compound, symmetry, system, theory, remark, result
RuHfCa2O6, C2/m, -, MACE-MPA-0 (machine-learned potential), -, lowest zone-centre optic mode frequency (negative when imaginary) 98.54 cm⁻¹
SnZrBa2O6, P4/mmm, -, PBEsol, -, "lowest zone-centre optic mode frequency (negative when imaginary) 83.46 cm⁻¹; relative permittivity εr (electronic contribution, averaged over directions) 4.768; long-wavelength refractive index n∞ averaged over polarisation directions 2.184; signed birefringence (nε − nω) 0.006"
Ti3HfC4, C2/m, -, TPSS, doubtful: it includes the strain energy of another functional's geometry, formation enthalpy -1.00 eV/atom
In2Sc3N5, I4/mmm, -, PET-OMAD-S (machine-learned potential), without LO-TO splitting, highest optical phonon frequency at Γ 617 cm⁻¹
Cu3MgO4, Amm2, -, PBEsol, -, net spin moment 0.14 μB/atom
demicheleite-(Br) (bismuth sulfobromide), -, biaxially strained by -3% in the (100) plane, PBE+D3, -, E_strain 11.22 meV per atom; average in-plane stress (σxx + σyy)/2 (tensile > 0) -2.286 GPa
disilicon dinitride oxide, Cmc2_1, biaxially strained by -1.2% in the (010) plane, PBEsol, -, electron effective mass 0.46 m₀
RbCs5I6, P2/m, -, PET-MAD-S 1.6 (machine-learned potential), -, lowest zone-centre optic mode frequency (negative when imaginary) 29.15 cm⁻¹
germanium, I4/mmm, initial space group I4/mmm, PBEsol+SOC, -, average DOS within approximately ±0.4 eV of the Fermi level 0.453 states/eV per atom
PtSn2S5Se, P3m1, +1% [0001] uniaxial strain, PBE+D3(BJ), -, strain averaged over the two transverse directions -0.107 %
zinc silicon nitride, R3m, P = 5 GPa, GW (G0W0 from PBE), -, calculated direct band gap 2.209 eV
Ga7AlAs8, P-4m2, -, PBEsol, -, lowest zone-centre optic mode frequency (negative when imaginary) 42.13 cm⁻¹